Computed values

bismuth at the Σ13 (510)[001] symmetric tilt boundary of body-centered cubic Mo, Γ = 1/0.76 atoms/nm² | r²SCAN (remark: not checked against measurements) | surface segregation energy from a substitutional site in bulk Mo, solute at its most stable site on either fracture surface (negative if bound) -4.76 eV
4H-SiC(0001) fully OH-covered, one OH per top Si atom, reaction O-H* + AlMe3 → O-AlMe2* + CH4 (first ligand exchange), periodic cell with a 0.98 nm² cross section | r²SCAN+rVV10 (remark: on the hexagonally stacked one of this polytype's two terraces) | ΔZPE‡ relative to the adsorbed pre-reaction complex -0.09 eV | ZPE(TS) − ZPE(separated reactants) -0.01 eV | ΔE_ZPE for reactant adsorption before reaction 0.08 eV | ΔE_ZPE of reaction, separated products minus separated reactants 0.07 eV
Si–H bond scission by HF2⁻(aq) in the Si(OSiH3)(SiH3)2–H cluster representing the native oxide of Si, extra explicit waters: 3, etchant: 1 M, mechanism: associative | r²SCAN-D4/SMD//B3LYP-D4 (remark: this method missed its lab check; no saddle was found, so a constrained structure stands in for it) | Gibbs free energy of the first transition state (Si-F bond formation) relative to the separated reactants at 25 °C 31.9 kJ/mol
orthorhombic YSi (yttrium monosilicide) (Cmcm, no. 63), randomly located silicon vacancy defects (V_Si), defect site fraction 6.2/100 overall, 12% on Si sites, spin-polarized with FM initial guess | r²SCAN on PBEsol geometries (remark: this functional tends to overestimate metals' moments; relaxed without spin) | density of states at the Fermi level 0.53 states/(eV atom)
aminated monoclinic HfO2(001), with 3.8 bridging NH2 and 3.8 bridging OH per nm², band of the O-H stretch of hydrogen-bonded OH bonded to two Hf (3 modes per cell) at the reacting site before the step N-H* + HfCl4 → N-HfCl3* + HCl, 1.1 nm² cell | GGA-PBEsol (remark: such values missed their lab check in r2SCAN+rVV10) | intensity-weighted mean harmonic frequency 2796 1/cm
amorphous oxide of Ga and Zn in the atomic ratio 5:1, O atom (bonded to 2 Ga and 1 Zn at 1.85 to 1.99 Å), non-defective cell, melt-quench realization 6 | LAK on r²SCAN geometries (remark: such values missed their lab check; a learned potential made the glass) | ¹⁷O NMR quadrupolar coupling parameter C_Q 4.72 MHz
tetragonal MoSi2 (molybdenum disilicide) (I4/mmm, no. 139), point defect Re_Si | RPBE on r²SCAN geometries (remark: not checked against measurements; may not be converged with the cell's size) | defect formation energy of dissolved Re, chemical potentials fixed by bulk Re and bulk Si 3.87 eV
tetragonal (P42/nmc) ZrO2 doped with 6.25 at.% Sn (cation basis), Zr30Sn2O64 SQS supercell, one configuration, matched to the polar phase's (111) plane at 0% biaxial strain, own lowest-energy orientation | r²SCAN (remark: not checked against measurements) | smallest pseudocubic lattice constant 5.091 Å | intermediate pseudocubic lattice constant 5.094 Å | longest pseudocubic lattice parameter 5.253 Å
[Sn(C2H4NO2)2(OH)2](aq), distorted octahedral, singlet, ligand bound by 2 amine N and 2 carboxyl O; ligand, in any protonation state: glycinate | B3LYP-D4/C-PCM with no outer waters | d(O–H) of the most positively charged hydrogen 0.970 Å | ZPVE 439.5 kJ/mol | coordination number of tin 6
HfCp(NMe2)3 adsorbed on bare Pd (111), molecular adsorption, coverage 0.95 nm⁻² | r²SCAN+rVV10 (remark: this method missed its lab check) | adsorption energy (negative if bound) -3.00 eV
cubic RuTi(111) surface (Pm-3m, no. 221), asymmetric 15.9 Å slab cleaved across an interlayer gap of 0.89 Å to expose titanium and ruthenium faces, positions optimized in the 1×1 cell, ruthenium face, Ru lying 1.56 Å deeper than the outermost atom | r²SCAN (remark: r2SCAN probably overstates the clean faces' magnetism) | out-of-plane displacement Δz from the bulk site (positive outward) -0.03 Å | in-plane displacement from the bulk position 0.00 Å | net Bader charge -1.08 e | minimum Ru-Ti distance 2.608 Å | atomic magnetic moment 0.10 μ_B
HfZrO4 (HZO) (Pc, no. 7), Ta_Hf-N_O associate, alloy with ordered site occupancies, energetically preferred defect structure taken separately for each charge | HSE (remark: not checked against measurements) | defect relaxation volume for q = 0 -1.8 Å^3 | formation energy sensitivity to equibiaxial tensile strain in the (001) plane for the defect with charge 0, ∂E_form/∂ε 40 meV/% | slope of defect formation energy vs. axial tensile strain, uniaxial stress in the [100] direction, q = 0 9 meV/%
Mg 5-atom cluster on α-cristobalite SiO2(101) with 4.9 F per square nanometre, putative global minimum, unreacted with the surface | r²SCAN+rVV10 (remark: this method missed its lab check) | per-atom dissociation energy of the supported cluster into isolated adatoms 0.39 eV | E_detach (one atom to an isolated adatom) 0.43 eV | formation energy per atom with respect to bulk metal 1.30 eV | E_b = (E_slab + n E_atom − E_cluster/slab)/n 0.52 eV | ΔE of fission into supported clusters of size 3 and 2 1.30 eV
HfSiO4 (I41/amd), Y on Hf's site next to Y on Hf's site, in its lowest form at each charge | HSE (remark: the supercell may bias an open shell's anisotropy; not checked against measurements) | defect level E(0/-1) − E_v, hydrostatic strain with ΔV/V₀ = -1.5% 0.521 eV | defect level E(0/-1) − E_v, hydrostatic strain with ΔV/V₀ = +1.5% 0.531 eV | Fermi level above E_V at which the stable charge state changes between 0 and -1, with -2% biaxial strain in the (001) plane 0.465 eV | Fermi level above E_V at which the stable charge state changes between 0 and -1, with +2% biaxial strain in the (001) plane 0.547 eV | thermodynamic transition level (0/-1) relative to the valence band maximum, uniaxial stress along [100] giving -1% strain, energetically preferred orientation 0.551 eV | thermodynamic transition level (0/-1) relative to the valence band maximum, uniaxial stress along [100] giving +1% strain, energetically preferred orientation 0.566 eV
the reaction Ni(CH2CHCH2)(Cp)* → Ni(CH2CHCH2)* + (Cp)* on Ni/Si-terminated NiSi(111) precovered with 5.2 Cl per nm², 1.16 nm² cell | RPBE//rev-vdW-DF2 (remark: the saddle has no imaginary mode on a rigid slab; the layer rearranges into a higher form than its reference, and a lower one may exist; the search may have missed a lower arrangement of the layer; DFT didn't follow the whole path) | energy of the activated complex relative to the reactant in the gas phase 2.15 eV
a shorted capacitor of polar (Pca21) Hf0.5Zr0.5O2 (111) between Ru(0001) electrodes, 6 cation planes thick, ordered alloy, hcp Ru strained to fit the film, abrupt single-domain model, polarization counted from cubic fluorite, with Hf in place of all the outermost cations at its top interface, at the top electrode | r²SCAN+rVV10 (remark: this method missed its lab check; includes any change in the interface's bonding) | change in electron barrier height on polarisation reversal (pointing away from the electrode minus towards it) -0.17 eV | screening length λ_eff -0.021 Å
amorphous oxide of In and Ga in the atomic ratio 2:1, O atom (neighbours Ga at 1.88 Å (which has 4 O), In at 2.13 Å (5 O), In at 2.23 Å (5 O), In at 2.53 Å (6 O); 1.82 Å from the defect) at an O vacancy (charge +2; the missing O was bonded to 1 In and 2 Ga; nearest metals Ga at 2.1 Å, Ga at 2.2 Å, In at 2.3 Å, Ga at 3.2 Å and In at 3.5 Å) | HSE06 ΔSCF on r²SCAN geometries (remark: not checked against measurements; a learned potential made the glass; without the cell's charged background, about 0.2 eV higher per unit of positive charge) | O 1s binding energy relative to the average for oxygen in the defect-free film 0.42 eV
aqueous-phase oxidation of SiH(OH)2-H at the Si-H bond by the HO2⁻ anion, 3 additional explicit water molecules, 1 M etchant, stepwise oxidation | r²SCAN-D4/SMD//B3LYP-D4 (remark: this method missed its lab check) | G(reactant complex) − G(separated reactants) at 25 °C -18.4 kJ/mol | Gibbs free energy of the first transition state (Si-O bond formation) relative to the separated reactants at 25 °C 15.6 kJ/mol | ΔG of the adduct intermediate with respect to the separate reactants at 25 °C -3.4 kJ/mol | Gibbs free energy of TS2 (H–O formation, Si–H and O–O cleavage, H transfer) relative to the separated reactants at 25 °C 4.9 kJ/mol | relative free energy of the product complex (PC) at 25 °C, with the sum of the isolated reactants set to zero -454.0 kJ/mol
HF + Zn(OH)(SeH)(H2O)2 → ZnF(OH)(H2O)2 + SeH2 (in water), in pure water, 1 M undissociated molecules, continuum solvation only | ωB97M-V/C-PCM//B3LYP-D4 (remark: checked against only a few measurements) | Gibbs free energy of reaction at 25 °C 14.7 kJ/mol
bulk crystalline CuCl (F-43m), etch reaction CuCl(s) + HI(g) → CuI(g) + HCl(g) | HSE06-D3(BJ)//r²SCAN+rVV10 (remark: only r2SCAN+rVV10 has a lab check's verdict) | overall reaction energy per atom removed 2.08 eV
zinc blende gallium arsenide (F-43m, no. 216), B_Ga-As_Ga associate, charge-state-specific ground-state geometry | HSE | (+/2+) charge transition level above the VBM 0.37 eV | pressure coefficient of ε(+2/+1) − E_V 5 meV/GPa | pressure coefficient of E_C − ε(+2/+1) 112 meV/GPa
gaseous W(C6H6)(CO)3, name: (benzene)tricarbonyltungsten | G0W0@ωB97X-D3(BJ)//ωB97X-D3(BJ) (remark: not checked against measurements) | binding energy of the occupied level numbered 7 from the HOMO, degenerate sets counted once 15.3 eV | binding energy of the occupied level numbered 8 from the HOMO, degenerate sets counted once 15.8 eV | binding energy of the occupied level numbered 9 from the HOMO, degenerate sets counted once 15.8 eV | binding energy of the occupied level numbered 10 from the HOMO, degenerate sets counted once 16.9 eV | binding energy of the occupied level numbered 11 from the HOMO, degenerate sets counted once 17.7 eV | binding energy of the occupied level numbered 12 from the HOMO, degenerate sets counted once 18.1 eV
amorphous SnO2, one N2 molecule, at one cell's lowest site, centred 1.88 Å from the nearest atom of the undisturbed glass, closest contact N to O 2.39 Å | r²SCAN+rVV10 (remark: not checked against measurements; a learned potential made the glass; for the intact gas, which may also react with the glass) | E(host + dissolved gas) − E(host) − E(free gas) 2.17 eV | zero-point energy correction to the solution energy 0.08 eV
Cl2 adsorbed on bare β-Si3N4(0001), coverage 0.67 per nm², intact | RPBE-D3//r²SCAN+rVV10 (remark: not checked against measurements; the surface is metastable, as it has a lower form; at best metastable, as a reacted form is lower in r2SCAN+rVV10) | adsorption energy (negative if bound) -1.02 eV